atomic I on Cl-precovered Ru(0001) (6.9 Cl/nm²), slab cell with a surface area of 1.02 nm² | optB88-vdW//rev-vdW-DF2 (remark: the same calculation in rev-vdW-DF2 missed its lab check on clean surfaces) | E_ad (negative = bound) -2.30 eV | ΔE_ads relative to the clean surface (positive = weaker adsorption) 1.30 eV
Ir(CH2CHCH2)3 adsorbed on Ir(111) with a precoverage of 3.1 CH2CHCH2 nm⁻², slab cell with a surface area of 1.61 nm² | rev-vdW-DF2 (remark: this method missed its lab check on clean surfaces) | E_ad (negative = bound) -0.91 eV | ΔE_ads relative to the clean surface (positive = weaker adsorption) 0.45 eV